DFT results

Compound & Space group & System & Functional & Remark & Energy relative to the Cm order [meV/atom] \\
\hline
Cu2HgPbS3Se & P1 & P1 ordering, 50% unlike pairs & vdW-DF2 & doubtful: it includes the strain energy of another functional's geometry & -2.614 \\
ZrTi2Pt2NiGe3 & Imm2 & - & r2SCAN+rVV10 & doubtful: it includes the strain energy of another functional's geometry & -6.324 \\
SrLaO4 & C2/m & C2/m order with 64% unlike pairs & N12 & doubtful: it includes the strain energy of another functional's geometry & -6.541 \\
Cu3AsSeS3 & Amm2 & - & vdW-DF2 & doubtful: it includes the strain energy of another functional's geometry & 1.317 \\
InGaAl2N3P & Ima2 & - & vdW-DF & doubtful: it includes the strain energy of another functional's geometry & 10.44 \\
Mg2Cd2ZnS5 & P1 & P1 ordering, 60% unlike pairs & HSE06 & - & -1.663 \\
BaAg2SiS3Se & Cmm2 & - & HSE06 & - & 1.559 \\
Ga2Te2ClBr & P-1 & P-1 order with 50% unlike pairs & LDA & doubtful: it includes the strain energy of another functional's geometry & 0.202 \\